Simulation summary

In-Ga-Zn oxide (amorphous, 1:3:2 metal atomic ratio), Ga atom (bonded to 4 O; 2.84 Å from the defect) at an O vacancy holding one H (charge +1; as H on metal; the missing O was bonded to 2 Ga and 1 Zn; nearest metals Ga at 1.8 Å, Zn at 2.0 Å, Ga at 2.8 Å, Zn at 3.3 Å and Ga at 3.5 Å) by r²SCAN (remark: not checked against measurements; a learned potential made the glass; includes a lasting rearrangement of the glass; without the cell's charged background, about 0.2 eV higher per unit of positive charge; with the core hole its sign may differ) => initial-state contribution to the Ga 1s binding energy shift from the average over Ga atoms in the defect-free film 0.05 eV, initial-state Ga 1s core-level binding energy shift relative to the same atom in the defect-free structure 0.11 eV
amorphous oxide of In and Ga in the atomic ratio 1:5, O atom (bonded to 4 Ga; 3.61 Å from the defect) at an O vacancy holding two H (charge 0; as two H on metals; the missing O was bonded to 3 Ga; nearest metals Ga at 1.9 Å, Ga at 1.9 Å, Ga at 2.1 Å, Ga at 3.1 Å and Ga at 3.6 Å) by HSE06 on r2SCAN geometries (remark: such values missed their lab check; a learned potential made the glass) => NQCC C_Q for ¹⁷O -3.22 MHz
reaction Ir(CH2CHCHCH2)(Cp)* → Ir(CH2CHCCH2)(Cp)* + H* on Ir(211) by rev-vdW-DF2 (remark: this method missed its lab check; the barrier may be too low, as DFT didn't follow the whole path; DFT didn't follow the whole path) => activation energy from the adsorbed reactant 0.28 eV
amorphous oxide of In and Ga in the atomic ratio 3:1, O atom (bonded to 3 In and 1 Ga at 2.10 to 2.28 Å), defect-free, quenched sample 5 by LAK on r2SCAN geometries (remark: such values missed their lab check; a learned potential made the glass; the sign means little, as η is near 1) => NQCC C_Q for ¹⁷O -3.18 MHz